Formula; System; Functional; Remark; Initial-state Ga 1s binding energy relative to the average for gallium in the defect-free film [eV]; Initial-state gallium 1s core-electron binding energy minus that of the same atom without the defect [eV]
InGaZnO4 quenched into the amorphous state at 270 K ps⁻¹; "Ga atom (bonded to 4 O; 3.28 Å from the defect) at an O vacancy holding one H (charge -1; as H on metal; the missing O was bonded to 1 In, 1 Ga and 2 Zn; nearest metals Ga at 1.9 Å, Zn at 2.4 Å, Zn at 2.5 Å, In at 2.9 Å and Ga at 3.4 Å)"; r2SCAN meta-GGA; "not checked against measurements; a learned potential made the glass; it may ionize in a larger cell; metals trap two of the electrons, and in HSE06 such forms are almost never as stable as charge +1; without the cell's charged background, about 0.2 eV higher per unit of positive charge; with the core hole its sign may differ"; 0.27; -0.24